Calculated properties

Crystal, Theory, Remark, Shortest bond from adsorbate Hf to surface N [Å], Shortest bond from adsorbate Hf to surface Hf [Å]
atomic Hf adsorbed on Hf/N-terminated HfN(100), rev-vdW-DF2, the program warned about an electronic state, 2.07, 3.08